Computed values

clean Cu(111), bis(ethylcyclopentadienyl)ruthenium adsorbed on a full inhibitor layer of butyl(dimethylamino)dimethylsilane (bound by SiMe2(nBu)(NMe2) → SiC8H20N* + ½ H2; 1.3 per nm²), 1.48 nm² periodic slab model; transition-state theory on optB88-vdW//r2SCAN+rVV10 (remark: not checked against measurements; with estimated vibrations); Arrhenius activation energy of molecular desorption (250 °C) 0.99 eV; log10 of the rate constant of molecular desorption in s⁻¹ (150 °C) 6.4; log10 of the rate constant of molecular desorption in s⁻¹ (250 °C) 8.7; log10 of the rate constant of molecular desorption in s⁻¹ (350 °C) 10.2
clean W(110), reaction MoF6 → MoF5* + F* at a full inhibitor layer of ethanol (bound by EtOH → C2H5O* + ½ H2; 6.7 per nm²), supercell area 1.48 nm², p_gas = 10 Pa; transition-state theory on r2SCAN+rVV10 (remark: not checked against measurements; from a constrained structure, not a true saddle; the adsorbed precursor is ionized, so this holds only at about one per cell; the rate leaves out the wait in a deeper state, so may be far too fast; the top may be a constrained point on the way into the layer; with estimated vibrations); Arrhenius activation energy of the reaction from the adsorbed state (400 °C) 0.68 eV; log10 of the prefactor of the reaction from the adsorbed state in s⁻¹ (400 °C) 12.3; log10 of the rate constant of the reaction from the adsorbed state in s⁻¹ (400 °C) 7.2
amorphous SiO2 with 4.1 OH per nm², Mo(CO)6 adsorbed on a full inhibitor layer of octylphosphonic acid (bound by OctPO3H2 + OH* → PC8H18O3* + H2O; 4.1 per nm²), 1.45 nm² cell, gas at 10 Pa; transition-state theory on rev-vdW-DF2//r2SCAN+rVV10 (remark: not checked against measurements; one patch of a glass that a learned potential made; the slab has a lower form; with estimated vibrations); log10 of the equilibrium fractional coverage by the intact molecule, ignoring reactions (250 °C) -9.4
clean, unfunctionalized surface of amorphous HfO2, tetrakis(tert-butoxo)hafnium adsorbed, supercell area 1.19 nm², p_gas = 10 Pa; transition-state theory on HSE06-D3(BJ)//r2SCAN+rVV10 (remark: not checked against measurements; crowded by its periodic images; one patch of a glass that a learned potential made); log10 of the equilibrium fractional coverage by the intact molecule, ignoring reactions (250 °C) 0.0
bare TiN(100) slab, reaction Mo(cht)(CO)3 → C10H7MoO3* + H* (by C-H scission, on the surface's metal atoms; Mo(cht)(CO)3 = tricarbonyl(cycloheptatriene)molybdenum) at a full inhibitor layer of bis(dimethylamino)dimethylsilane (bound by SiMe2(NMe2)2 → SiC4H12N* + C2H6N*; 1.1 per nm²), less one molecule per cell,, supercell area 1.78 nm², p_gas = 10 Pa; transition-state theory on rev-vdW-DF2//r2SCAN+rVV10 (remark: not checked against measurements; with estimated vibrations); log10 of the rate constant of the reaction from the adsorbed state in s⁻¹ (250 °C) -0.2
bare Ru(0001), tris(acetylacetonato)rhodium adsorbed, 1.57 nm² cell; transition-state theory on optB88-vdW//r2SCAN+rVV10 (remark: not checked against measurements; crowded by its periodic images; the adsorbed molecule has a nearly broken bond); Arrhenius activation energy of molecular desorption (250 °C) 3.54 eV; log10 of the rate constant of molecular desorption in s⁻¹ (150 °C) -19.6; log10 of the rate constant of molecular desorption in s⁻¹ (250 °C) -11.5; log10 of the rate constant of molecular desorption in s⁻¹ (350 °C) -6.1; log10 of the rate constant of molecular desorption in s⁻¹ (450 °C) -2.2